{"formula": "α-cristobalite SiO₂(101) slab bearing 4.9 single silanols (≡Si-OH) per square nanometer of surface", "case": "band of the O-H stretch of weakly hydrogen-bonded OH bonded to Si (the lower in wavenumber of 2 such; 2 modes per cell) at the reacting site before the step O-H* + SiMe2(NMe2)2 → O-SiMe(NMe2)2* + CH4, 1.6 nm² surface cell", "xc": "DFT-PBEsol", "remark": "not checked against measurements; rough, from few k-points", "in-plane IR intensity per cell (x + y) [km/mol]": 1100}